DFT results

amorphous oxide of In and Zn in the atomic ratio 1:5, Zn atom (bonded to 4 O; 3.66 Å from the defect) (the lower in coupling of 2 such) at an O vacancy holding one H (charge -1; as H on metal; the missing O was bonded to 1 In and 3 Zn; nearest metals Zn at 1.9 Å, Zn at 2.0 Å, Zn at 2.1 Å, In at 2.6 Å and Zn at 3.1 Å)
functional: LAK on r2SCAN geometries
remark: such values missed their lab check; a learned potential made the glass; metals trap two of the electrons, and in HSE06 such forms are almost never as stable as charge +1
quadrupole coupling C_Q of ⁶⁷Zn: -34.0 MHz